DFT results

a-InGaO (In:Ga = 1:5), Ga atom (with a share of the trapped electrons; neighbours O at 1.87, 1.91 and 1.94 Å; nearest metal Ga at 2.47 Å; 1.45 Å from the defect) at an O vacancy (charge 0; the missing O was bonded to 3 Ga; nearest metals Ga at 1.4 Å, Ga at 1.7 Å, Ga at 2.1 Å, Ga at 3.1 Å and Ga at 3.6 Å)
functional: r2SCAN
remark: not checked against measurements; a learned potential made the glass; with the core hole its sign may differ
initial-state Ga 1s binding energy relative to the average for gallium in the defect-free film: 0.41 eV
defect-induced initial-state shift in the Ga 1s binding energy of the same atom: 0.28 eV

a-InGaZnO (In:Ga:Zn = 2:3:1), Ga atom (neighbours O at 1.84, 1.89 and 1.90 Å; H at 1.62 Å; nearest metal Ga at 3.01 Å; 1.62 Å from the defect) at an O vacancy holding two H (charge +2; as one H on metal and a hydroxyl; the missing O was bonded to 1 In, 2 Ga and 1 Zn; nearest metals Ga at 1.8 Å, Ga at 2.3 Å, In at 2.4 Å, Zn at 2.8 Å and Ga at 3.4 Å)
functional: r2SCAN
remark: not checked against measurements; a learned potential made the glass; without the cell's charged background, about 0.2 eV higher per unit of positive charge; with the core hole its sign may differ
initial-state Ga 1s binding energy relative to the average for gallium in the defect-free film: 0.14 eV
defect-induced initial-state shift in the Ga 1s binding energy of the same atom: 0.23 eV